Q: What does GW (G₀W₀@r2SCAN) give for Ag2InGaSe4 (space group I-4)?
A: The quasiparticle weight at valence top is 0.75 and the quasiparticle weight at conduction bottom is 0.79.